First-principles data

[r2SCAN+rVV10 and r2SCAN] LiAlTe2 in I-42d: wavenumber of the most intense infrared band = 311 cm^-1, intensity of the strongest IR band = 481 km/mol, total integrated IR intensity = 1222 km/mol, largest ω_LO among the polar modes = 359 cm^-1
[r2SCAN] Ga2InN3 in #36, at T = 600 K: phonon thermal conductivity = 28 W m-1 K-1, lattice thermal conductivity κ_l in the absence of isotopic disorder = 29 W m-1 K-1, polycrystalline lattice thermal conductivity (100 nm grain size) = 13 W m-1 K-1, phonon thermal diffusivity = 9.3 mm²/s, volumetric heat capacity at constant volume = 3.00 MJ/(m³ K), anharmonic linewidth/frequency (heat-capacity-weighted, %) = 0.65
[r2SCAN] half-Heusler MgNiSb in F-43m: average on-site IFC (Mg) = 84 N/m, average on-site IFC (Ni) = 104 N/m, average on-site IFC (Sb) = 129 N/m
[HSE06 + SOC] chalcopyrite-type BeP2Si: intrinsic carrier concentration at 900 K = 1.1e+15 cm⁻³
[r2SCAN+U] O4TaV in #109: rms atomic displacement of tantalum per Cartesian direction at 298 K = 0.063 Å, rms atomic displacement of vanadium per Cartesian direction at 298 K = 0.063 Å, rms atomic displacement of oxygen per Cartesian direction at 298 K = 0.075 Å
[r2SCAN] GdBi2O4Cl in P4/mmm, at 600 K: intragrain lattice thermal conductivity along a for a grain size of 100 nm = 3.6 W m-1 K-1, lattice thermal conductivity along the b axis within a single 100 nm grain = 3.6 W m-1 K-1, lattice contribution to the thermal conductivity along c within one grain of size 100 nm = 0.54 W m-1 K-1
[r2SCAN] monoclinic neodymium aluminium borate in #15: RMS atomic displacement (Nd, a axis, 298 K) = 0.069 Å, rms displacement of Nd along the b axis at 298 K = 0.069 Å, root mean square atomic displacement (Nd, ∥ c, 298 K) = 0.073 Å, RMS atomic displacement (Al, a axis, 298 K) = 0.060 Å, rms displacement of Al along the b axis at 298 K = 0.058 Å, root mean square atomic displacement (Al, ∥ c, 298 K) = 0.061 Å
[r2SCAN] AlIO6Pb in #149, at T = 300 K: v_median of heat carriers along the axis of largest κ = 1.9 km/s, median phonon scattering time for heat-carrying modes in the direction of best heat conduction = 5.8 ps